[PBEsol] NiAsO3 (P21/c), temperature: 300: share of the heat-carrying phonons' scattering that is by four-phonon collisions at 300 K by the Boltzmann equation in PBEsol = 8.2 %, free path beyond which half of the heat is carried at 300 K by the Boltzmann equation in PBEsol = 11.1 nm
[PBEsol] BiTiRuO6 (#149), temperature: 300: share of the heat-carrying phonons' scattering that is by four-phonon collisions at 300 K by the Boltzmann equation in PBEsol = 11.8 %, free path beyond which half of the heat is carried at 300 K by the Boltzmann equation in PBEsol = 21.1 nm
[PBEsol] Ni2GeO4 (Fd-3m), temperature: 300: share of the heat-carrying phonons' scattering that is by four-phonon collisions at 300 K by the Boltzmann equation in PBEsol = 3.4 %, free path beyond which half of the heat is carried at 300 K by the Boltzmann equation in PBEsol = 150.3 nm